Computed values

r²SCAN run on O-site N dopant in low-density a-InGaZnO4 (5.24 g/cc), net defect charge 0, nitrogen forming bonds of 1.87 and 1.93 Å to gallium and 1.97 Å to zinc (remark: a learned potential made the glass) finished: Bader charge of that N = -1.17 e
r²SCAN run on substitutional N on the O site in amorphous In-Ga-O (In:Ga = 2:1), charge 0, with N bonded to Ga at 1.93 Å, In at 2.25 Å, In at 2.25 Å, In at 2.28 Å (remark: a learned potential made the glass) finished: Bader charge of that N = -1.24 e
r²SCAN run on N_O defect in a-In-Ga-Zn-O with a cation ratio of In:Ga:Zn = 1:3:2, net defect charge 0, nitrogen forming bonds of 1.89 and 1.89 Å to gallium and 2.20 Å to indium (remark: a learned potential made the glass) finished: Bader charge of that N = -1.24 e
r²SCAN run on N on O's site in amorphous Ga-Zn oxide (Ga:Zn = 5:1), charge 0, with N bonded to Ga at 1.91 Å, Ga at 1.94 Å, Ga at 2.00 Å (remark: a learned potential made the glass) finished: Bader charge of that N = -1.16 e
r²SCAN run on substitutional N on the O site in amorphous In-Zn-O (In:Zn = 5:1), defect charge 0, three N–In bonds of 2.15, 2.21 and 2.23 Å (remark: a learned potential made the glass) finished: Bader charge of that N = -1.14 e
r²SCAN run on substitutional N on the O site in amorphous In-Ga-O (In:Ga = 1:2), total charge 0, r(N–Ga) = 1.95 Å, r(N–In) = 2.07 Å and 2.13 Å (remark: a learned potential made the glass; a lower form of another sort isn't counted; the holes would rather be in the valence band) finished: Bader charge of that N = -1.21 e
r²SCAN run on N_O defect in a-In-Ga-Zn-O with a cation ratio of In:Ga:Zn = 2:1:2, total charge 0, r(N–Zn) = 1.97 Å, r(N–In) = 2.13 Å and 2.13 Å (remark: a learned potential made the glass) finished: Bader charge of that N = -1.12 e
r²SCAN run on substitutional N on the O site in amorphous In-Zn-O (In:Zn = 1:2), total charge 0, r(N–Zn) = 1.87 Å, r(N–In) = 2.07 Å and 2.09 Å (remark: a learned potential made the glass) finished: Bader charge of that N = -1.12 e
r²SCAN run on N_O defect in a-In-Ga-Zn-O with a cation ratio of In:Ga:Zn = 2:1:1, charge 0, with N bonded to Ga at 1.85 Å, Zn at 1.93 Å, In at 2.12 Å (remark: a learned potential made the glass) finished: Bader charge of that N = -1.13 e